At the r2SCAN+U level, Fe3CrV4O16 in C2 shows a ΔV/V0 on Li insertion of 5.2 %, an average lithium insertion voltage of 2.62 V, a ΔE vs. competing phases (Li-filled host) of 62 meV per atom, a number of Li atoms inserted per formula unit of 2 and an average binding energy of interstitial Li of 2.62 eV. According to r2SCAN+rVV10, Zn8Se3S5 in I-43m has an E_form of -0.91 eV/atom. According to r2SCAN+U, FeAl7(BAs4O16)(AsO4)5 in C2 has an E_form of -2.14 eV/atom. At the r2SCAN+U level, Ba6CaNi2W3O18 in P-3m1 shows a magnetic moment per atom of 0.00 μ_B/atom.